PBEsol ΔSCF on r2SCAN geometries gives an arsenic–gallium divacancy (V_As–V_Ga) in gallium monoarsenide (GaAs) (charge 0, atom: As with 4 Ga at 2.40 to 2.50 Å, 4.0 Å from the defect) (remark: such values missed their lab check; one k-point can split like atoms by about 0.3 eV) an As 3d core-level shift relative to the perfect crystal of 0.26 eV.